Compound & Symmetry & Case & Functional & Remark & Result & lab value \\
\hline
Mn₂ZnC & R3m & - & MACE-MPA-0 (machine-learned potential) & - & C44 80.42 GPa; Poisson's ratio from the Hill-averaged bulk and shear moduli 0.228; polycrystalline longitudinal elastic wave velocity vl 5.542 km/s; aggregate shear-wave velocity VS 3.291 km/s; Debye temperature from elastic constants 488.4 K & - \\
TiPt₂CuAl₂ & P2/m & (110) facet, 7.5 Å film & HSEsol & - & electron work function 4.23 eV & - \\
ZrFeRhGa & F-43m & - & MACE-MPA-0 (machine-learned potential) & - & shear modulus (VRH average) 64.69 GPa; isotropic Young's modulus in the Voigt–Reuss–Hill (VRH) scheme 171.2 GPa; C11 219.6 GPa; C12 132.9 GPa; C44 84.65 GPa; Poisson's ratio from the Hill-averaged bulk and shear moduli 0.324 & - \\
monoclinic In₂Ge₂O₇ & - & substitutional W on the In site, 1 in 6 & HSE06 & doubtful: the cell isn't fully relaxed & substitutional energy 1.95 eV & - \\
Rh3Ga & Pm-3m & (111) surface, 8.8 Å film & HSE12s & - & computed energy gap 0.00 eV & - \\
SrBi₂S₄ & Cmcm & - & PBEsol & doubtful: it relaxed to a cell whose proportions differ from the given one's by over 8% & computed widest gap in the density of states around EF 0.928 eV; computed gap between the highest occupied and lowest unoccupied levels 0.928 eV & - \\
Bi3AsSe3 & P21/m & Te substituting for Se (site 1 of 3), 1 in 12 & HISS & doubtful: the cells may differ in a second way, such as a distortion that only some of them made, so their differences needn't come from the stated change & computed widest gap in the density of states around EF 0.938 eV; computed gap between the highest occupied and lowest unoccupied levels 0.938 eV & - \\
ordered Ba₀.₅Sr₁.₅Zn & P4mm & (110) facet, 11.1 Å film & HSE06 & doubtful & density of states within about 0.2 eV of the Fermi energy 0.935 states/eV per atom & - \\
wurtzite CdSe & - & - & LDA & - & computed energy gap 0.47 eV & band gap 1.8 eV (0 K) \\
ordered AlP₀.₂₅As₀.₂₅Sb₀.₅ & Cm & - & PBEsol & doubtful & average high-frequency dielectric constant 10.75; zero-frequency electronic refractive index (directional average) 3.278 & - \\
GaAl₂B₂N₅ & Imm2 & (010) facet, 21.4 Å film & LDA & - & computed energy gap 2.21 eV & - \\
Zn6Hg2S6TeSe & Imm2 & - & PBEsol & - & hole effective mass (harmonic mean over directions) 0.229 mₑ; ΔH_mix relative to Zn₃HgS₃Se (Amm2) and Zn₃HgS₃Te (Amm2) 1.707 meV/atom & - \\
Hf₂PtNiSi₂ & R3m & - & r²SCAN & - & lattice parameter a 4.186 Å; c-axis lattice parameter 20.52 Å & - \\
ordered Cs₀.₅K₁.₅MgPb & Pm & substitutional Na on the Mg site, 1 in 8 & r²SCAN & - & substitutional energy 0.43 eV & - \\
ordered Ta₁.₇₅Nb₀.₂₅C & P3m1 & neutral Ta vacancy (site 2 of 7), 48-atom cell, from the pure elements & r²SCAN & - & E_form 5.32 eV & - \\
ordered Hf₀.₅Zr₀.₅N & Pmmn & - & LDA & - & density of states within about 0.4 eV of the Fermi energy 0.254 states/eV per atom & - \\